We ran r2SCAN molecular dynamics on the recoil ejection of N from the surface of GaN(0001) with 75% of a monolayer of Cl, counted per top Ga atom (PKA: N with 4 N–Ga bonds to the surface, depth from topmost atom: 2.76 Å, E_PKA = 12.44 eV, direction: outward normal, cell: 1.05 nm², temperature: 0 K, one trajectory) and found that its gain in potential energy (at 49.71 fs) is 9.92 eV, its gain in potential energy (at 64.56 fs) is 10.02 eV, its gain in potential energy (at 76.51 fs) is 10.27 eV and its gain in potential energy (at 90.89 fs) is 10.26 eV.
When an O atom (bonded to 3 Hf at 2.10 to 2.19 Å; 2.4 Å from the defect's centre; 2.0 Å into the amorphous HfO2 from the interface) at an O vacancy (charge +2; 3.3 Å into the amorphous HfO2 from the interface) in a stack of amorphous HfO2 on amorphous InGaZnO4 is calculated with PBEsol ΔSCF on HSE06 geometries (remark: atoms' shifts narrowly missed their lab check; one small model of the interface), the core-level O 1s binding-energy shift (relative to the mean line inside the amorphous HfO2 without the defect) is 0.54 eV, the initial-state part of the O 1s shift (relative to the mean line inside the amorphous HfO2 without the defect) is 0.66 eV and the final-state (screening) part of the O 1s shift (relative to the mean line inside the amorphous HfO2 without the defect) is -0.12 eV.
We ran r2SCAN on an In atom (bonded to 6 O; 2.96 Å from the defect) at an O vacancy holding one H (charge -1; as H on metal; the missing O was bonded to 1 In, 1 Ga and 1 Zn; nearest metals Zn at 1.5 Å, Ga at 1.8 Å, In at 2.0 Å, Ga at 2.7 Å and Zn at 3.5 Å) in a-In–Ga–Zn–O with cation ratio In:Ga:Zn = 2:1:1 (remark: such values missed their lab check, which had only other elements; a learned potential made the glass; the structure isn't a minimum in HSE06; it may ionize in a larger cell; metals trap two of the electrons, and in HSE06 such forms are almost never as stable as charge +1) and found that its quadrupole coupling C_Q of ¹¹⁵In is 134 MHz and its field-gradient asymmetry η is 0.43.
We ran DD-PBE0 on HSE06 geometries on palladium on the hafnium site (Pd_Hf) in monoclinic HfO2 (charge -3, spin 1/2, about C1 symmetry, nucleus: O with 2 Hf at 1.95 to 2.02 Å and 1 Pd at 2.15 Å, 2.15 Å from the atom with the most spin) and found that its isotropic ¹⁷O hyperfine coupling a is -56.5 MHz, its axial ¹⁷O hyperfine coupling b (A∥ = a + 2b) is -8.01 MHz, its quadrupole coupling eQVzz/h of ¹⁷O is -1.15 MHz and its net spin on the atom (in its Voronoi cell) is 0.053 electrons.
When a substitutional carbon impurity next to a substitutional nitrogen impurity (C_Ge–N_Ge) in Ge (at the measured lattice, charge 0, spin 1/2, about C3v symmetry, nucleus: Ge with 4 Ge at 2.44 to 2.50 Å, 3.88 Å from the atom with the most spin, mean of 6 alike) is calculated with PBEsol on HSE06 geometries (remark: the isotropic part lacks core polarization), the isotropic ⁷³Ge hyperfine coupling a is -2.89 MHz and the axial ⁷³Ge hyperfine coupling b (A∥ = a + 2b) is -0.45 MHz.
When aluminum on the gallium site next to a vacant oxygen site (Al_Ga–Va_O) in β-Ga2O3 (space group C2/m) (3 Ga around the O site (mean 1.91 Å) and 6 O around the Ga site (mean 2.00 Å), M = 0 μ_B for charge +2, 1 μ_B for charge +1, charge +2 in its metastable form) is calculated with HISS (remark: one charge is never the lowest (negative U); the pair isn't bound at some charges; one vibration describes it poorly; such values missed their lab check), the Huang Rhys factor (charge +2, from the geometry of charge +1) is 110, the effective phonon energy (charge +2, along the +2/+1 configuration coordinate) is 16 meV and the effective phonon energy (charge +1, along the +2/+1 configuration coordinate) is 24 meV.
We ran r2SCAN+rVV10 on the band of the bend of NH bonded to two Si (mixed with the antisymmetric Si-N stretch of NH bonded to two Si; the higher in wavenumber of 2 such; one mode per cell) at the reacting site before the step N-H* + Hf(NMe2)4 → N-Hf(NMe2)3* + HNMe2 on amorphous Si3N4 with 4.3 NH2/nm² and 4.3 NH/nm² (cell covering 1.2 square nanometres) (remark: one small patch, and a learned potential made the glass) and found that its share of the named motion in the band is 77 %.
When fluorine on the carbon site next to titanium on the silicon site (F_C–Ti_Si) in 4H-SiC (space group P6_3mc) (4H, q = +3, C site (4 × Si at 1.88–1.90 Å) + Si site (4 × C at 1.88–1.89 Å)) is calculated with r2SCAN, the Bader charge of C (mean over 2 atoms 3.8 Å from the defect's centre) is -2.73 e.
We ran LAK on r2SCAN geometries on heavily antimony-doped ZnTe (F-43m, 1.1×10²¹ dopant atoms/cm³ on 6.25% of the tellurium sites) (ordered neutral dopants, r2SCAN+rVV10 lattice parameters of the pristine host, spin-orbit coupling neglected) (remark: not checked against measurements) and found that its number of free holes per dopant is 1.
When the etch step CF4(g) → CF3 (on 1 Ru) + F (on 1 Ru), where the CF3 is held only through its F, with no bond from its C to the surface (CF4 breaking its C-F bond) on clean RuO2(110) (simulation cell with a 1.18 nm² cross-section parallel to the surface) is calculated with r2SCAN+rVV10 (remark: r2SCAN+rVV10's magnetism here may be an artefact), the Bader charge of the reacting C atom at the transition state is 2.16 e and the Bader charge of the reacting F atom at the transition state is -0.57 e.
When argon atoms randomly occupying aluminum lattice sites in Al (space group Fm-3m) (2.9 defects per 100 lattice sites, static lattice, directionally averaged) is calculated with LDA + Kubo-Greenwood on PBEsol geometries (remark: many defects may have changed form on relaxing), the residual resistivity is 9.3 μΩ cm and the residual resistivity per defect concentration is 3.2 μΩ cm per % of sites.
We ran r2SCAN on a Ga atom (bonded to 4 O; 3.73 Å from the defect) at interstitial H (charge +1; as a hydroxyl; nearest metals Ga at 2.4 Å, Ga at 2.5 Å, Ga at 2.7 Å, Ga at 2.7 Å and In at 3.5 Å) in amorphous In-Ga-O with In:Ga = 1:5 (remark: such values missed their lab check; a learned potential made the glass; includes a lasting rearrangement of the glass; the sign means little, as η is near 1) and found that its quadrupole coupling C_Q of ⁷¹Ga is -15.8 MHz and its field-gradient asymmetry η is 0.99.